DFT results

[r²SCAN+rVV10] ruthenium (0001) bearing a complete H adlayer in the fcc positions, N atom (bonded to 3 Ru of the surface) of adsorbed atomic N, areal coverage of 0.99 per square nanometer (remark: at best metastable, as a reacted form is lower; a bond of the surface opens): nitrogen–ruthenium bond distance to the surface = 1.95 angstrom, vertical position with respect to the top non-H surface atom prior to adsorption = 1.3 angstrom